the reaction cyclo[CH2CH2CH2CH2CH2]* → cyclo[CH2CH2CH2CH2CH]* + H* on Ru(10-15) was studied in harmonic transition-state theory on r²SCAN+rVV10//rev-vdW-DF2 (remark: the same calculation in rev-vdW-DF2 missed its lab check on barriers), where its log10 of the forward rate constant in s⁻¹ (200 °C) equals 11.8, its log10 of the forward rate constant in s⁻¹ (300 °C) equals 11.9, its log10 of the forward rate constant in s⁻¹ (400 °C) equals 12.0, its log10 of the backward rate constant in s⁻¹ (300 °C, per site at unit coverages) equals 5.3 and its log10 of the reaction probability per collision from the gas (300 °C) equals 0.0.

Within harmonic transition-state theory on rev-vdW-DF2, the reaction MoO(Cp)* → MoO* + (Cp)* on Mo(111) (remark: this method missed its lab check on barriers) is found to have a log10 of the forward rate constant in s⁻¹ (200 °C) of 7.1, a log10 of the forward rate constant in s⁻¹ (300 °C) of 8.2, a log10 of the forward rate constant in s⁻¹ (400 °C) of 8.9 and a log10 of the backward rate constant in s⁻¹ (300 °C, per site at unit coverages) of 8.5.